Ba2SnBiO6 (Fm-3m), neutral Sn vacancy, 40-atom cell | DFT (r2SCAN) | density of states N(E) averaged over approximately E<sub>F</sub> ± 0.4 eV 0.032 states/eV per atom
Ag<sub>2</sub>AlTe<sub>3</sub> (Cc) | DFT (r2SCAN) | cell parameter a 7.717 Å | b lattice parameter 13.46 Å | unit cell dimension c 7.545 Å
rhombohedral Ba<sub>2</sub>BiO<sub>6</sub>Ta, molybdenum on the bismuth site (MoBi), 1 in 4 | r2SCAN+D3(BJ)-ATM | substitution energy E<sub>sub</sub> -1.36 eV
CuO<sub>8</sub>W<sub>2</sub>Y (P-1) | DFT (r2SCAN) | E<sub>form</sub> -2.47 eV/atom